Calculated properties

ωB97X-D3(BJ) predicts that the gas-phase abstraction Ru(PhEt)(chd) + F → Ru(cyclo[C(CHCH3)CHCHCHCHCH])(chd) + HF (PhEt: ethylbenzene, chd: 1,3-cyclohexadiene) has an entropy of activation at 298 K and 1 bar (doublet pathway, from separated reactants) of -125.5 J/(mol K) and a change in zero-point energy on going from the free reactants to the doublet transition state of -11.3 kJ/mol. ωB97M-V/C-PCM//B3LYP-D4 gives Si–N bond cleavage in the silicon nitride cluster model Si(NH2)(OH)2-N(SiH3)2 by two HF molecules in aqueous solution (3 additional explicit water molecules, 1 M preassociated etchant, alternative associative pathway, not the lowest path found) (remark: this method missed its lab check; ωB97M-V's Si-N barriers are far below those from measured etch rates) a ΔG‡ at 25 °C (maximum rise in G from the reactants or any prior minimum) of 36.9 kJ/mol.